DFT results

Na2Zn2CSe (P4mm) by PBE+D3(BJ) -> average volume per atom 16.7 A^3/atom
cubic perovskite AlO3Y by PBEsol -> unit cell dimension a 3.679 Å, D_calc 5.465 g/cm3, average nearest-neighbor distance 1.992 Å, shortest interatomic distance involving Al 1.839 Å [observed: AlO3Y (Pnma): density 5.37 g/cm³ (298 K, Ce-activated)]
BiSb (R3m) by PBEsol -> formation energy -0.01 eV per atom
Al2O3 (R-3), +2% uniaxial deformation along [0001] by PBE+D3(BJ) -> static dielectric constant 9.7 [observed: unstrained Al2O3 (α, corundum, R-3c): static permittivity 9.5 (at 1 MHz)]